Computed values

At the PBEsol0 level, Ag2AlBS4 [I-4] (-0.75% biaxial strain in the (001) plane) shows a theoretical band-gap energy of 3.84 eV.
According to HSE06, CaCu2SiTe4 [I-42m] has a theoretical band-gap energy of 1.77 eV.
At the HSEsol level, L12 PtNi3 [Pm-3m] (+2% biaxial strain in the (110) plane) shows a theoretical band-gap energy of 0.00 eV.
According to HISS, Rh2CoAl3 [P4/mmm] has a theoretical band-gap energy of 0.00 eV.
According to r²SCAN, GeO2 [Ibam] has a theoretical band-gap energy of 4.04 eV. When GeO2 (amorphous) is measured, the optical gap is 5.6 eV (absorption edge, fused glass).
At the HISS+SOC level, LaRhAsO [P4/nmm] shows a theoretical band-gap energy of 0.00 eV.
At the HSE06 level, V2AlC [R-3m] (at the lattice parameters of Ti2AlC) shows a theoretical band-gap energy of 0.00 eV. Measurements on unstrained V2AlC (MAX phase, P63/mmc) find a band gap of 0 eV (a metal, no gap).
According to r²SCAN, MnSi [Pm-3m] has a theoretical band-gap energy of 0.00 eV. When MnSi (P213) is measured, the band gap is 0 eV (a metal, no gap).